Calculated properties

Crystal & Space group & Case & Method & Remark & Result \\
\hline
gallium mononitride & P63mc, #186 & hydrogen on the nitrogen sublattice at a threading edge dislocation with b = 1/3⟨11-20⟩, Burgers vector 1/3⟨11-20⟩, line along [0001], glide plane (1-100), core structure: 8 ring, one defect per 10.4 Å of line & r2SCAN meta-GGA & not checked against measurements & charge transition level ε(+2/+1) at the dislocation core, relative to the bulk VBM 0.76 eV; charge transition level ε(+1/0) at the dislocation core, relative to the bulk VBM 0.93 eV; charge transition level ε(0/-1) at the dislocation core, relative to the bulk VBM 1.85 eV; ε(+2/0) − E_VBM in the bulk 1.68 eV \\
amorphous In-Ga oxide (In:Ga = 1:2) & - & Ga atom (bonded to 4 O; 3.64 Å from the defect) at an O vacancy holding one H (charge -1; as H on metal; the missing O was bonded to 2 In and 1 Ga; nearest metals Ga at 1.6 Å, In at 2.4 Å, In at 2.5 Å, Ga at 3.2 Å and Ga at 3.4 Å) & r2SCAN meta-GGA & such values missed their lab check; a learned potential made the glass; metals trap two of the electrons, and in HSE06 such forms are almost never as stable as charge +1; includes a lasting rearrangement of the glass; the sign means little, as η is near 1 & C_Q(⁷¹Ga) 13.2 MHz; asymmetry parameter of the nuclear quadrupole interaction 0.92 \\
In-Ga-Zn oxide (amorphous, 1:2:1 metal atomic ratio) & - & O atom (bonded to 2 In and 1 Ga; 3.65 Å from the defect) at an O vacancy (charge 0; the missing O was bonded to 1 In and 2 Ga; nearest metals Ga at 1.6 Å, In at 1.9 Å, Ga at 2.4 Å, Zn at 2.8 Å and In at 3.6 Å) & HSE06 on r2SCAN geometries & such values missed their lab check; a learned potential made the glass & oxygen-17 quadrupolar coupling C_Q 5.78 MHz \\
h-boron nitride & - & silicon substituting for boron, at the measured lattice, charge 0, spin 1/2, about C3v symmetry, nucleus: Si with 3 N at 1.69 Å, part of the defect and with the most spin & r2SCAN on HSE06 geometries & the isotropic part lacks core polarization & isotropic hyperfine interaction with the ²⁹Si nucleus -833 MHz; anisotropic HF interaction constant b for ²⁹Si (defined by A∥ = a + 2b) -61.4 MHz \\
CoCl2(10-14) slab with one more CoCl2 unit & - & reaction Co* + 2 Cl* + HCOOH(g) → CoCl(HCOO)(g) + HCl(g) at the added Co atom (originally bonded to 4 Cl), periodic surface cell, 1.49 nm² in area & r2SCAN+rVV10 & this method missed its lab check on which materials etch & overall reaction energy per atom removed 1.63 eV \\
gaseous AlMeEt & - & name: ethyl(methyl)aluminium & binary-encounter-Bethe (BEB) theory on G0W0 levels//ωB97X-D3(BJ) & this method missed its lab check & total electron ionization (EI) cross-section maximum 13.4 Å² \\
hydroxylated anatase TiO2(001) at a terminal OH coverage of 4.7 nm⁻² & - & C atom (in C9H21O3Ti; bonded to 3 H and C; one of 6 alike) of the adsorbed product of the step O-H* + Ti(OiPr)4 → O-Ti(OiPr)3* + iPrOH, coverage = 0.78/nm2 & PBEsol ΔSCF on r2SCAN+rVV10 geometries & not checked against measurements; the real surface's full reconstruction is left out; the product may have lower forms & core-level C 1s binding-energy shift (relative to C bonded to 3 H and C in gaseous Ti(OiPr)4) -0.42 eV \\
Ge4Se3S & P-1 & W on Ge's site, an ordered alloy, on the 2i site with 1 S + 2 Se neighbours at a mean 2.53 Å & r2SCAN+rVV10 & - & d_NN(W–Ge) at q = -2 2.47 angstrom; distance of the W atom from the lattice site, charge -2 0.85 angstrom \\